Formula; Space group; Case; Method; Remark; Result
excess Mn atom in non-crystalline HfO2; -; net charge +2, mean of per-cell minimum-energy sites; r2SCAN; a learned potential made the glass; "net atomic charge of Mn from Bader analysis 1.47 e; total spin moment of the cell 5 Bohr magnetons"
Nb2N; #162; manganese on the niobium site; r2SCAN; -; "q_Bader(Mn) 0.61 e; magnetic moment on the Mn atom 3.59 Bohr magnetons; defect relaxation volume -2.2 Å^3; nearest Mn–N separation 2.18 Å"
W; Pm-3n; Mn migration by the interstitial mechanism; r2SCAN; -; "Bader charge on Mn at the saddle point -0.44 e; local magnetic moment on Mn in the transition state 0 Bohr magnetons; relaxation volume ΔV_rel at the transition state 15.4 Å^3; d_min(Mn-W) at the TS 2.06 Å"
OsAl; #221; manganese on the aluminum site; r2SCAN; -; "q_Bader(Mn) 0.83 e; magnetic moment on the Mn atom 2.69 Bohr magnetons; defect relaxation volume -0.7 Å^3; nearest Mn–Os separation 2.58 Å; nearest Mn–Al separation 3.00 Å"
low-cristobalite SiO2 (101) facet terminated by single silanols at 4.9/nm²; -; "Mn atom (in C7H9Mn; bonded to 5 C, and to 2 O of the surface) of the adsorbed product of the step O-H* + Mn(EtCp)2 → O-Mn(EtCp)* + EtCpH, adsorption density 0.61 nm⁻²"; r2SCAN on r2SCAN+rVV10 geometries; "the product may have lower forms; less sure, as electrons probably drifted into a level that the hole pulls down"; "Bader charge of Mn with the core hole (hole charge included) 1.46 e; site-resolved Mn spin moment after core-hole creation 3.61 Bohr magnetons; core-hole-induced increase in the adsorbate's Bader electron count (overestimates CT) 0.24"
MoSi2; #139; cleavage along a (001) plane doped with Mn at Mo sites, C11b structure, 2.44 Mn per nm² or 1 per 4 primitive cells of the plane, neutral cell, cut between atomic planes 1.33 Å apart, with Si outermost on both sides, with Mn in the crystal before cleaving; r2SCAN; -; "q_Bader(Mn) 0.14 e; nearest Mn–Si separation 2.567 Å; magnetic moment on the Mn atom 1.19 Bohr magnetons; out-of-plane expansion at the sheet -0.06 Å"
an extra Mn atom in hydrogenated amorphous silicon nitride (SiN:H) with 20% H; -; charge 0, mean over cells; r2SCAN; the glass is a bond-switching model; "Bader charge on the manganese (Mn) atom at the migration transition state 1.29 e; saddle-point net spin moment for migration 5 Bohr magnetons; dNN(Mn) at the migration transition state 1.80 Å; distortion energy of the amorphous matrix at the saddle point for migration 6.07 eV"
ZrC; Fm-3m; Mn migration by the vacancy mechanism, on Zr's site, paired with a vacancy of Zr; r2SCAN; -; "Bader charge on Mn at the saddle point 0.98 e; local magnetic moment on Mn in the transition state 2.57 Bohr magnetons; relaxation volume ΔV_rel at the transition state 2.5 Å^3; d_min(Mn-C) at the TS 1.93 Å"
an extra Mn atom in organosilicate glass (SiCOH) with CH2 as a quarter of its bridges; -; charge 0, mean over cells; r2SCAN; the glass is a bond-switching model; "Bader charge of Mn at the start of migration 1.21 e; M_tot (initial state of migration) 5 Bohr magnetons; shortest interatomic distance to Mn in the initial state of migration 1.68 Å; elastic strain energy of the glass network at the start of migration 4.92 eV"
an extra Mn atom in organosilicate glass (SiCOH) with one methyl group to each Si; -; charge 0, mean over cells; r2SCAN; "the glass is a bond-switching model; an electronic state is unsure"; "Bader charge on the manganese (Mn) atom at the migration transition state 0.80 e; saddle-point net spin moment for migration 4.3 Bohr magnetons; dNN(Mn) at the migration transition state 1.63 Å; distortion energy of the amorphous matrix at the saddle point for migration 4.27 eV"